Computed values

Crystal  Space group  System  Theory  Remark  Result
BaNiS3  P63/mmc  on the lattice of BaPdS3  r2SCAN  doubtful: the gap is so narrow that the bands may be crossed or inverted  calculated direct band gap 0.282 eV
Al₃CuMo₂  P4/mmm, tetragonal  +2% biaxial strain in the (001) plane  PBEsol+SOC  -  V/N 15.0 Å³/atom
Ag₃NO₃Se  R3c, rhombohedral  +1% uniaxial strain along [1-100]  PBEsol  -  strain energy E_s 0.102 meV per atom; stress along the uniaxial loading direction (positive for tension) 0.258 GPa
Hg₂STe₄Zn₃  R3m, rhombohedral  -  PET-OMat-S (machine-learned potential)  without LO-TO splitting  top zone-centre optical mode 246 1/cm
AlBrS  P3m1, trigonal  -  GW (G0W0@r2SCAN)  -  calculated band gap E_g 4.79 eV
CaO₂V  C2/m, monoclinic  -  PBEsol+DMFT  -  largest local d moment surviving at long times in the paramagnet 2.883 Bohr magnetons; largest instantaneous d-shell moment m_inst 2.971 Bohr magnetons
AlAs₂Ga  P4̄m2, tetragonal  +3.6% shear strain between [100] and [001]  GW (G0W0@PBE)  -  calculated band gap E_g 1.58 eV
BrI₂  C2, monoclinic  -  r2SCAN+D3(BJ)  doubtful  harmonic mean of the directional hole effective masses 0.965 m_e
FNa₂S₂V  C2/m, monoclinic  +1.12% shear strain between [010] and [100]  HSE06  -  strain energy E_s 0.248 meV per atom; tangential stress 0.431 GPa
Ba₂Pd₂S₃Se  C2, monoclinic  -  optB88-vdW  doubtful: it includes the strain energy of another functional's geometry  total-energy difference E − E(ordered Pm) -1.621 meV per atom
BiO₂PSr₅  Cm, monoclinic  -  r2SCAN  -  conduction-band effective mass 0.22 m_e
Nb₅Se₄  I4/m, tetragonal  +1.5% shear strain between [001] and [100]  PBEsol  -  D(E) averaged from about 0.2 eV below to about 0.2 eV above E_F 0.544 states/eV per atom; strain energy E_s 1.017 meV per atom; tangential stress 1.172 GPa